Calculated properties

r²SCAN+rVV10 gives NbZnGa2 [P4/mmm, No. 123] a net magnetic moment μ of 0.00 μB per atom.
HSE06 with spin-orbit coupling where it matters, over all directions predicts that anglesite (PbSO4) [Pnma] has an electron effective mass of 1.24 m_0.
r2SCAN meta-GGA predicts that the (1-10) facet of ordered Ag2Te0.5Se2.5 [P1, No. 1] has a surface formation energy of 0.19 J/m^2.
DFT (PBEsol) gives Ba3In2Sn3 [Cmcm, No. 63] a formation energy per atom of -0.62 eV/atom.
r2SCAN meta-GGA predicts that Mo3Zn2N [P4_132, No. 213] has a density ρ of 9.26 g/cm^3, a decomposition energy (negative if stable) of 33 meV atom⁻¹, a cohesive energy of 4.31 eV/atom and a D(EF) of 0.54 per eV per atom.
r²SCAN+U predicts that Ni2TiO4 [Fd-3m, No. 227] has a bulk modulus B0 of 196 GPa.
r2SCAN meta-GGA gives the (10-10) facet of La5Sb3 [P6_3/mcm, No. 193] a vacuum work function of 3.39 eV.
r2SCAN meta-GGA gives CeRhCd [Cmcm, No. 63] a formation energy per atom of -0.64 eV/atom.
r²SCAN0 predicts that Ba24Sr11ZnO36 [Pm, No. 6] has a mean atomic volume of 19.6 Å³/atom.
r2SCAN meta-GGA gives the (210) facet of Fe4Ni5 [P4/mmm, No. 123] a surface formation energy of 2.75 J/m^2.
the study of a defect (r²SCAN, against HSE06's band edges) predicts that a Mg(i) center in Al2Ge2O7 [C2/c, No. 15] has a defect formation energy (DFE) with EF at the center of the band gap, under defect-favoring growth conditions of 1.11 eV and a midgap interstitial formation energy E_form relative to the elemental phase of -2.46 eV.
r2SCAN meta-GGA predicts that Pd6Ag3Sn [C2/m] (no spin) has a mean atomic volume of 16.0 Å³/atom.
HSE06 hybrid DFT gives Er2MoO6 [C2/c, No. 15] (remark: 4f levels left out) a theoretical band gap of 3.53 eV.
r²SCAN+rVV10 predicts that the (0001) facet of BaSb2B2O7 [R32, No. 155] has a depth of the conduction band minimum below the vacuum level in semilocal DFT of 3.43 eV and an ionisation potential from a semi-local functional of 6.30 eV.
DD-r²SCANH with spin-orbit coupling predicts that PdP4F12 [I-43m, No. 217] has a theoretical band gap of 8.40 eV.
HSE06, of the electrons alone, at long wavelengths gives cubic SrTiO3 a RI of 2.252 and a Δn of 0.000. Experiment gives it a refractive index of 2.409 (single crystal, at 589 nm, Verneuil boule). Experiment gives SrTiO3 (phase not stated) a size of the birefringence of 0.0024 (single crystal, fully 18O-substituted, approximate low-temperature maximum, under 1.40 kV/cm along [110], rotating analyzer).